Calculated properties

Crystal & System & Theory & Remark & Result \\
\hline
Br-terminated Ge(111) (one Br per surface Ge atom) & etch step (*Ge)3GeBr + HF(g) → (*Ge)2GeBrF + *GeH (HF breaking the Ge-Ge back bond), lateral cell size: 1.25 nm² & RPBE//r²SCAN+rVV10 & r2SCAN+rVV10 missed its lab check on barriers; a higher saddle may lie on the way; other bonds change too; the product probably lies well above its usual form & ΔE‡_rev 0.90 eV \\
bare (0001) surface of hexagonal La2O3 & etch step COF2(g) → COF (on 1 La and 1 O) + F (on 3 La), with the surface's La-O formed (COF2 breaking its C-F bond), lateral cell size: 1.20 nm² & r²SCAN+rVV10 & not checked against measurements; the path starts from an adduct; the saddle covers only a later part of the step; the saddle covers only part of the step & ΔE‡_rev 0.71 eV \\
clean GaP(110) & etch step CF4(g) → CF3 (near the surface, with no covalent bond to it) + F (on 1 Ga) (CF4 breaking its C-F bond), in-plane supercell area: 1.25 nm2 & RPBE//r²SCAN+rVV10 & not checked against measurements; a spin crossing wasn't calculated; its electronic state is in doubt & backward reaction barrier -0.01 eV \\
N dangling bond with three Ga back bonds close to the interface of Al2SiO5 on (0001) GaN & 1.1 Å into the GaN from interface 2, the N face, (000-1), of GaN against Al2SiO5, total charge +1, reaction: among the atoms of N-H + H on an anion, a step that breaks N-H and O-H and forms N-H and O-H & HISS & one path at one site in one model; a more direct path may be much lower; more than one step, with one saddle converged; not checked against measurements & activation energy for the reverse reaction, E_a,r 1.92 eV \\
hydroxylated α-quartz SiO2(0001) with 9.7 geminal silanols per nm² & etch step (*O)2Si(OH)2 + HF(g) + NH3(g) → (*O)2SiF(OH) + H2O(g) + NH3(g) (HF replacing OH, with NH3 as the proton's relay), in-plane supercell area: 1.44 nm2 & ωB97M-V//r²SCAN+rVV10 with a CCSD(T) cluster correction & r2SCAN+rVV10 missed its lab check on barriers; a barrierless path may exist; a higher saddle may lie on the way; the saddle covers only a later part of the step; the saddle covers only part of the step; the saddle may be that of another motion & reverse reaction barrier with the products still adsorbed 0.44 eV \\
wurtzite-phase ZnO(10-10) carrying 3.0 terminal OH/nm², 3.0 bridging OH/nm² and 3.0 H2O/nm² & reaction O-H* + Zr(NMe2)4 → O-Zr(NMe2)3* + HNMe2 (first ligand exchange), 1.34 nm² simulation cell & RPBE//r²SCAN+rVV10 & r2SCAN+rVV10 missed its lab check on barriers; a barrierless path may exist; a higher saddle may lie on the way; a lower path may exist; the saddle covers only a later part of the step; the saddle covers only part of the step & reverse activation barrier measured from the adsorbed final state 0.00 eV \\
otherwise clean AlN(10-10) & reaction In(CH3)2* + H* → InCH3* + CH4(g) (elimination from an adsorbed fragment; the group's CH3 leaves with the other site's H) at two bonded surface atoms (Al-H and N-In(CH3)2), 1.23 nm² cell & HSE06-D3(BJ)//r²SCAN+rVV10 & not checked against measurements; a higher saddle may lie on the way; other bonds change too; the forward barrier counts from a state in which a bond has already changed; the saddle covers only a later part of the step; the saddle covers only part of the step; the surface rearranged as it relaxed & E(TS) − E(adsorbed products) 1.80 eV \\
hydroxylated Al2O3(0001) facet (alpha phase, bridge-site OH at 15.3 per nm²) & etch step *Al + *OH + HF(g) + NH3(g) → *Al-F + H2O(g) + NH3(g) (HF turning OH into H2O, with NH3 as the proton's relay), in-plane supercell area: 1.37 nm2 & ωB97M-V//r²SCAN+rVV10 & not checked against measurements; a lower path may exist; a surface atom is also pulled from its site & reverse reaction barrier with the products still adsorbed 0.37 eV \\
β-Si3N4(0001) with 6.0 × 10^14 cm⁻² NH2 and 6.0 × 10^14 cm⁻² NH & etch step (*N)2(*NH)SiF + HF(g) + H2O(g) → (*N)(*NH)SiF2 + *NH + H2O(g) (HF breaking the Si-N back bond (to *N), with H2O as the proton's relay), in-plane supercell area: 1.50 nm2 & HSE06-D3(BJ)//r²SCAN+rVV10 & r2SCAN+rVV10 missed its lab check on barriers; a barrierless path may exist; a higher saddle may lie on the way; the saddle covers only a later part of the step; the saddle covers only part of the step & reverse reaction barrier with the products still adsorbed 0.32 eV \\
chlorinated monoclinic HfO2(-111), with 9.2 Cl per nm² & ligand transfer Cl* + Hdmae → dmae* + HCl (dmae = 2-dimethylaminoethoxide), which hands dmae to a top Hf atom (originally bonded to 4 O and 3 Cl), 1.31 nm² cell & r²SCAN+rVV10 & this method missed its lab check on barriers; a far lower form of the product probably exists; a lower path may exist; includes the strain of a crowded layer & reverse reaction barrier with the products still adsorbed 1.59 eV \\
O-back-bonded Si dangling bond (two Si neighbours plus one O) near SiO2 on Si(001), model 3 & 0.7 Å into the Si from interface 2, total charge 0, reaction: Si-H + H′2 → Si-H′ + HH′ & HISS & one path at one site in one model; the products have a lower arrangement; the same calculation in HSE06 missed its lab check & activation energy for the reverse reaction, E_a,r 1.54 eV; energy of reaction (final minus initial state) 0.11 eV \\
H-terminated Si(110) (one H per surface Si atom) & etch step (*Si)Si(OH)3 + H2O(g) → *SiH + Si(OH)4(g) (H2O breaking the last Si-Si back bond; once the site has reacted with 2 H2O), lateral cell size: 1.25 nm² & HSE06-D3(BJ)//r²SCAN+rVV10 & r2SCAN+rVV10 missed its lab check on barriers; may include the relief of strain in an etched pit & E(TS) − E(adsorbed products) 3.35 eV \\
Si₂Ge≡Si• centre near the interface of SiO2 on Si0.5Ge0.5(001) pseudomorphically strained to Si & 0.8 Å into the Si0.5Ge0.5 from interface 2, total charge 0, reaction: Si-H + HF → Si-F + H2 & HSE06 hybrid DFT & one path at one site in one model; not checked against measurements & activation energy for the reverse reaction, E_a,r 1.74 eV \\
SiO2 on Si0.75Ge0.25(110) coherently strained to Si & Si dangling bond (backed by three Si, a centre of the Pb family) near the interface, 0.7 Å into the Si0.75Ge0.25 from interface 2, total charge -1, reaction: Si-H → H in one of that atom's back bonds & r2SCAN meta-GGA & one path at one site in one model; the end is hardly a minimum; a carrier stays in the bands, so the reacting atoms have another charge; the same calculation in HSE06 missed its lab check & activation energy for the reverse reaction, E_a,r 0.00 eV; energy of reaction (final minus initial state) 1.92 eV \\
pristine monoclinic ZrO2(001) & etch step Br2(g) → Br (on 1 O) + Br (on 2 Zr), with the surface's O-Zr and Zr-O formed, and O-Zr and Zr-O parted (Br2 breaking its Br-Br bond), in-plane supercell area: 1.07 nm2 & ωB97M-V//r²SCAN+rVV10 & not checked against measurements; a higher saddle may lie on the way; the saddle covers only a later part of the step; the saddle covers only part of the step; the saddle may be that of another motion; the surface is metastable, as it has a lower form & backward reaction barrier 0.25 eV \\
clean Mo(110) & reaction Hf(NMe2)4 → Hf(NMe2)3* + NMe2* (dissociative adsorption), 1.12 nm² simulation cell & rev-vdW-DF2//r²SCAN+rVV10 & r2SCAN+rVV10 missed its lab check on barriers; a higher saddle may lie on the way; the saddle covers only a later part of the step; the saddle covers only part of the step & backward reaction barrier 0.63 eV \\